Task: estimate the rev-vdW-DF2 result for an adlayer of CuCp on Al/Cu-terminated θ-CuAl2(101) (simulation cell of 1.41 nm² in the surface plane) (remark: at best metastable in rev-vdW-DF2; lies above a mixture of thinner and denser layers in rev-vdW-DF2).
Answer: φ (coverage 2.1 nm⁻²) 4.12 eV and average Bader charge per adsorbate at a coverage of 2.1 nm⁻² -1.34 e

Q: What does RPBE//r2SCAN+rVV10 give for N adsorbed on clean Mo(211), coverage 16.5 nm⁻² (lateral cell area of 0.97 nm²) (remark: a rebuilt layer, which a real surface needn't reach; its electronic state is in doubt; r2SCAN+rVV10 missed its lab check on level shifts; r2SCAN+rVV10's magnetism here may be an artefact)?
A: The electronic work function is 4.48 eV and the work function shift with respect to the unmodified surface is 0.55 eV.

Task: estimate the rev-vdW-DF2 result for the iridium (100) surface with adsorbed Al(CH3) (simulation cell of 1.19 nm² in the surface plane) (remark: lies above a mixture of thinner and denser layers in rev-vdW-DF2).
Answer: φ (coverage 3.4 nm⁻²) 5.21 eV, average Bader charge per adsorbate at a coverage of 3.4 nm⁻² 1.36 e, φ (coverage 5.0 nm⁻²) 5.13 eV and average Bader charge per adsorbate at a coverage of 5.0 nm⁻² 1.36 e

Q: What does RPBE on rescaled r2SCAN geometries give for a free-standing 0.72 nm thick (10-10) film of Re [P63/mmc] (6 atomic layers, both faces Re-terminated and cut 0.80 Å above the next layer) (remark: this method missed its lab check on elements' work functions)?
A: The workfunction ϕ is 4.53 eV.

Q: What does RPBE on rescaled r2SCAN geometries give for a free-standing 1.22 nm thick (112) film of Pt2Si [No. 139] (thickness of 6 atomic planes) (remark: this method missed its lab check on elements' work functions)?
A: The workfunction ϕ is 5.07 eV.

Task: estimate the RPBE//r2SCAN+rVV10 result for ZrN (100) surface, bare before adsorption, with 14.3 × 10¹⁴ H atoms/cm² adsorbed (lateral cell area of 0.84 nm²) (remark: a rebuilt layer, which a real surface needn't reach).
Answer: electronic work function 3.64 eV and work function shift with respect to the unmodified surface 1.51 eV

Q: What does RPBE on rescaled r2SCAN geometries give for a free-standing 0.95 nm diameter [001] nanowire of PtSi [No. 62] (28 atoms per unit cell, composition Pt14Si14) (remark: this method missed its lab check on elements' work functions; partly reconstructed from the ideal cut)?
A: The workfunction ϕ is 4.52 eV.

Q: What does PBEsol on rescaled r2SCAN geometries give for a free-standing 1.88 nm thick (110) film of PtAl2 [No. 225] (thickness of 9 atomic planes) (remark: this method missed its lab check on elements' work functions)?
A: The workfunction ϕ is 4.58 eV.

Q: What does rev-vdW-DF2//r2SCAN+rVV10 give for Cl adsorbed on clean Rh(111), coverage 4.0 nm⁻² (lateral cell area of 0.75 nm²) (remark: r2SCAN+rVV10 missed its lab check on level shifts; r2SCAN+rVV10's magnetism here may be an artefact)?
A: The electronic work function is 5.22 eV and the work function shift with respect to the unmodified surface is -0.23 eV.

Task: estimate the r2SCAN+rVV10 result for O adsorbed on clean Ag(100), coverage 18.1 nm⁻² (lateral cell area of 1.33 nm²) (remark: a rebuilt layer, which a real surface needn't reach; the slab may be too thin; this method missed its lab check on level shifts).
Answer: electronic work function 5.62 eV and work function shift with respect to the unmodified surface 1.35 eV

Task: estimate the r²SCAN result for a free-standing 0.77 nm diameter [111] nanowire of ScAl [No. 221] (14 atoms per unit cell, composition Al7Sc7) (remark: this method missed its lab check on elements' work functions; partly reconstructed from the ideal cut; magnetic here, unlike the bulk, perhaps spuriously).
Answer: workfunction ϕ 3.52 eV

Q: What does RPBE on rescaled PBEsol geometries give for a free-standing 1.1 nm thick (110) film of Ni [Fm-3m] (9 atomic layers) (remark: this method missed its lab check on elements' work functions)?
A: The workfunction ϕ is 4.30 eV.

Task: estimate the r2SCAN on rescaled PBEsol geometries result for a free-standing 1.27 nm diameter [110] nanowire of Co [No. 225] (30-atom repeat unit) (remark: this method missed its lab check on elements' work functions).
Answer: workfunction ϕ 4.55 eV

Task: estimate the rev-vdW-DF2 result for CHC adlayer on Al-terminated Ni2Al3(10-11) (simulation cell of 1.21 nm² in the surface plane) (remark: at best metastable in rev-vdW-DF2).
Answer: φ (coverage 7.4 nm⁻²) 3.74 eV, average Bader charge per adsorbate at a coverage of 7.4 nm⁻² -1.68 e, φ (coverage 8.3 nm⁻²) 3.26 eV and average Bader charge per adsorbate at a coverage of 8.3 nm⁻² -1.43 e

Task: estimate the PBEsol on rescaled r2SCAN geometries result for a free-standing 0.94 nm diameter [100] nanowire of RhSi [No. 62] (28 atoms per unit cell, composition Rh14Si14) (remark: this method missed its lab check on elements' work functions; partly reconstructed from the ideal cut).
Answer: workfunction ϕ 4.70 eV

Task: estimate the r²SCAN result for a free-standing 1.13 nm thick (100) film of HfN [No. 225] (thickness of 5 atomic planes) (remark: this method missed its lab check on elements' work functions).
Answer: workfunction ϕ 2.12 eV